ErOF (erbium oxyfluoride) (R-3m, No. 166); r2SCAN (remark: 4f moments left out); magnetic moment per atom 0.00 Bohr magnetons per atom
AsTe (Fm-3m); r2SCAN+rVV10; magnetic moment per atom 0.00 Bohr magnetons per atom